formula & space group & system & functional & shortest Li–As separation, defect charge +1 [Å] \\
\hline
alpha-As₂Te₃ & C2/m & lithium interstitial (Liᵢ) & r2SCAN+rVV10 & 2.65 \\